The (100) facet of SnRaLi$_2$Se$_4$ (space group I-42m, No. 121) (film thickness 7.1 Å) was studied in HSE, where its mean distance to the closest neighbouring atom equals 2.630 Å, its distance between the top and bottom atomic planes of the slab equals 6.584 Å and its separation of the closest pair of atoms equals 2.496 Å.

The (001) facet of Y$_3$Se$_2$S$_2$ (space group C2/m, No. 12) (film thickness 13.6 Å) was studied in r²SCAN, where its mean distance to the closest neighbouring atom equals 2.750 Å, its distance between the top and bottom atomic planes of the slab equals 12.04 Å and its separation of the closest pair of atoms equals 2.670 Å.

The (100) facet of Cu$_2$MgSiS$_4$ (space group I-42m, No. 121) (film thickness 10.8 Å) was studied in r²SCAN, where its mean distance to the closest neighbouring atom equals 2.181 Å, its distance between the top and bottom atomic planes of the slab equals 10.83 Å and its separation of the closest pair of atoms equals 2.075 Å.

Within r²SCAN, the (010) facet of Ru$_2$BaO$_6$ (space group Pbam, No. 55) (film thickness 10.1 Å) is found to have a mean distance to the closest neighbouring atom of 1.967 Å, a distance between the top and bottom atomic planes of the slab of 9.106 Å and a separation of the closest pair of atoms of 1.780 Å.

Within r²SCAN, the (0001) facet of Pt$_2$Nb$_3$Ti$_4$ (space group P-3m1, No. 164) (film thickness 8.4 Å) is found to have a mean distance to the closest neighbouring atom of 2.631 Å, a distance between the top and bottom atomic planes of the slab of 7.207 Å and a separation of the closest pair of atoms of 2.548 Å.

The (100) surface of Sr2Pt2In (space group C2/c) (19.9 Å film) was studied in r²SCAN, where its mean distance to the closest neighbouring atom equals 2.865 Å, its distance between the top and bottom atomic planes of the slab equals 18.52 Å and its separation of the closest pair of atoms equals 2.671 Å.

The (110) facet of Ti$_5$Te$_4$ (space group I4/m, No. 87) (film thickness 14.3 Å) was studied in r²SCAN, where its mean distance to the closest neighbouring atom equals 2.749 Å, its distance between the top and bottom atomic planes of the slab equals 12.05 Å and its separation of the closest pair of atoms equals 2.703 Å.

Within r²SCAN, the (11-20) surface of LaIrGe (space group P63/mmc) (8.5 Å film) is found to have a mean distance to the closest neighbouring atom of 2.608 Å, a distance between the top and bottom atomic planes of the slab of 6.889 Å and a separation of the closest pair of atoms of 2.395 Å.

Within r²SCAN, the (100) facet of AuNaSe$_2$ (space group P2$_1$/c, No. 14) (film thickness 13.6 Å) is found to have a mean distance to the closest neighbouring atom of 2.599 Å, a distance between the top and bottom atomic planes of the slab of 12.47 Å and a separation of the closest pair of atoms of 2.487 Å.

Within r²SCAN+rVV10, an ultrathin sheet of MoSnSe$_3$Te (space group Pm, No. 6) (2-layer slab) is found to have a mean distance to the closest neighbouring atom of 2.605 Å, a vertical distance between the top and bottom atoms of 9.954 Å and a mean interlayer spacing ⟨d⟩ of 6.386 Å.

Within r²SCAN, the (11-20) facet of SnGeSeTe (space group R3m, No. 160) (film thickness 8.4 Å) is found to have a mean distance to the closest neighbouring atom of 2.692 Å, a distance between the top and bottom atomic planes of the slab of 6.327 Å and a separation of the closest pair of atoms of 2.633 Å.

Within r²SCAN, the (001) facet of Ta$_3$Hf$_2$ (space group C2/m, No. 12) (film thickness 14.5 Å) is found to have a mean distance to the closest neighbouring atom of 2.793 Å, a distance between the top and bottom atomic planes of the slab of 13.89 Å and a separation of the closest pair of atoms of 2.660 Å.

The (10-10) facet of In$_2$ZnLa$_3$ (space group P-3m1, No. 164) (film thickness 4.7 Å) was studied in r²SCAN, where its mean distance to the closest neighbouring atom equals 3.152 Å, its distance between the top and bottom atomic planes of the slab equals 3.299 Å and its separation of the closest pair of atoms equals 3.059 Å.

The (110) facet of CuNi$_2$Co (space group P4/mmm, No. 123) (film thickness 5.2 Å) was studied in GGA-PBEsol, where its mean distance to the closest neighbouring atom equals 2.414 Å, its distance between the top and bottom atomic planes of the slab equals 3.537 Å and its separation of the closest pair of atoms equals 2.387 Å.

The (0001) facet of beta-U$_2$N$_3$ (film thickness 5.7 Å) was studied in GGA-PBEsol, where its mean distance to the closest neighbouring atom equals 2.273 Å, its distance between the top and bottom atomic planes of the slab equals 4.011 Å and its separation of the closest pair of atoms equals 2.217 Å.

The (11-20) facet of Cu$_2$YMg$_2$Ge$_2$ (space group R-3m, No. 166) (film thickness 4.2 Å) was studied in r²SCAN, where its mean distance to the closest neighbouring atom equals 2.575 Å, its distance between the top and bottom atomic planes of the slab equals 2.815 Å and its separation of the closest pair of atoms equals 2.471 Å.

Within HSE, the (110) surface of SrCaSi (space group F-43m) (12.9 Å film) is found to have a mean distance to the closest neighbouring atom of 3.125 Å, a distance between the top and bottom atomic planes of the slab of 10.71 Å and a separation of the closest pair of atoms of 3.011 Å.

The (10-11) surface of PtNi2Ge4 (space group R-3m) (9.8 Å film) was studied in r²SCAN, where its mean distance to the closest neighbouring atom equals 2.413 Å, its distance between the top and bottom atomic planes of the slab equals 8.394 Å and its separation of the closest pair of atoms equals 2.351 Å.

The (010) facet of PdPtSi$_2$ (space group Pmc2$_1$, No. 26) (film thickness 12.0 Å) was studied in r²SCAN, where its mean distance to the closest neighbouring atom equals 2.399 Å, its distance between the top and bottom atomic planes of the slab equals 10.83 Å and its separation of the closest pair of atoms equals 2.368 Å.

Within HSE, the (100) facet of BaSbO$_2$Cl (space group Cmcm, No. 63) (film thickness 8.7 Å) is found to have a mean distance to the closest neighbouring atom of 2.378 Å, a distance between the top and bottom atomic planes of the slab of 8.375 Å and a separation of the closest pair of atoms of 1.965 Å.

Within r²SCAN, the (100) facet of Mo$_2$Ta$_5$ (space group I4/mmm, No. 139) (film thickness 6.4 Å) is found to have a mean distance to the closest neighbouring atom of 2.671 Å, a distance between the top and bottom atomic planes of the slab of 4.881 Å and a separation of the closest pair of atoms of 2.586 Å.

Within GGA-PBEsol, the (010) facet of NiFe$_5$ (space group C2/m, No. 12) (film thickness 10.9 Å) (remark: not the ground state) is found to have a mean distance to the closest neighbouring atom of 2.411 Å, a distance between the top and bottom atomic planes of the slab of 9.986 Å and a separation of the closest pair of atoms of 2.394 Å.

The (11-20) facet of VO (space group R-3m, No. 166) (film thickness 7.9 Å) was studied in r²SCAN (remark: doubtful), where its mean distance to the closest neighbouring atom equals 2.103 Å, its distance between the top and bottom atomic planes of the slab equals 7.156 Å and its separation of the closest pair of atoms equals 2.100 Å.

The (10-11) facet of Sn$_6$V$_6$La (space group P6/mmm, No. 191) (film thickness 4.2 Å) was studied in GGA-PBEsol, where its mean distance to the closest neighbouring atom equals 2.556 Å, its distance between the top and bottom atomic planes of the slab equals 3.353 Å and its separation of the closest pair of atoms equals 2.261 Å.